Calculated properties

hydroxylated α-Al2O3(0001) surface with 15.3 bridging OH groups per nm², N atom (in NH; bonded to H, and to O of the surface; donating an H bond to O) of reacted atomic N (turned into NH (with H from the slab, on O)), coverage 0.73 per nm² | HSE06 ΔSCF on r²SCAN+rVV10 geometries (remark: its lab check passed, but had no case like this; other products may be lower; less sure, as electrons probably drifted into a level that the hole pulls down; about the mean of a spin-split line) | E_B(N 1s) (adsorbate-free surface E_vac = 0, calibrated to one experimental line) 403.95 eV
H_fcc/Ru(0001) at θ_H = 1, N atom (in C12H33HfN4, which has no bond to the surface; bonded to 2 C and Hf; one of 3 alike) of reacted Hf(NEtMe)4 (turned into C12H33HfN4 (with H from the slab, with no bond to the surface)), coverage 0.63 per nm² | r²SCAN ΔSCF on r²SCAN+rVV10 geometries (remark: its lab check passed, but had no case like this; other products may be lower; the hole is probably overscreened in this small cell) | N 1s core-level binding energy (CLBE, Fermi-level reference, aligned to one measured peak) 398.91 eV